Simulation summary

CSc3 (C2/m, #12) was studied in DFT-r2SCAN, where its shear modulus μ equals 41 GPa and its E equals 104 GPa.

As4Fe3Ni (Pm, #6) was studied in DFT-r2SCAN, where its shear modulus μ equals 77 GPa and its E equals 185 GPa.

Within DFT-r2SCAN, ScGaO3 (C2/m) is found to have a shear modulus μ of 71 GPa and an E of 185 GPa.

Within r2SCAN+U, CrLiO4Ti (Imma, #74) is found to have a shear modulus μ of 78 GPa and an E of 198 GPa.

Mg3ZnSe4 (P-43m) was studied in r2SCAN+rVV10, where its shear modulus μ equals 19 GPa and its E equals 52 GPa.

Within r2SCAN+rVV10, FeN4Ti6 (Cmcm, #63) is found to have a shear modulus μ of 159 GPa and an E of 393 GPa.

Within DFT-r2SCAN, Sc6NpO12 (R-3) is found to have a shear modulus μ of 71 GPa and an E of 187 GPa.

CuZn3InS5 (P1) was studied in r2SCAN+rVV10, where its shear modulus μ equals 31 GPa and its E equals 83 GPa.

MnFe2O4 (Imma) was studied in r2SCAN+U, where its shear modulus μ equals 71 GPa and its E equals 190 GPa.

Within DFT-r2SCAN, Sc4GaS3 (I4/mmm) is found to have a shear modulus μ of 63 GPa and an E of 154 GPa.

Within DFT-PBEsol, Ni5Rh4 (I4/mmm, #139) is found to have a shear modulus μ of 117 GPa and an E of 303 GPa.

Fe3Al2B2 (Cmmm) was studied in DFT-r2SCAN, where its shear modulus μ equals 123 GPa and its E equals 299 GPa.

Within r2SCAN+rVV10, CoGa2S4 (I-4, #82) is found to have a shear modulus μ of 32 GPa and an E of 80 GPa.

AgBaHoSe3 (Cmcm, #63) was studied in r2SCAN+rVV10, where its shear modulus μ equals 28 GPa and its E equals 71 GPa.

Nd4ZnTe3 (Pm-3m) was studied in r2SCAN+rVV10, where its shear modulus μ equals 32 GPa and its E equals 82 GPa.

GaMnNi3 (C2/c, #15) was studied in DFT-r2SCAN, where its shear modulus μ equals 60 GPa and its E equals 163 GPa.